According to HISS, an O vacancy with added 2 H near the interface of amorphous HfO2 on amorphous SiO2 (1.2 Å into the amorphous HfO2 from interface 1) (remark: one site in one model; the same calculation in HSE06 missed its lab check) has an E(+2/0) − E$_V$, with E$_V$ of amorphous HfO$_2$ of 3.95 eV.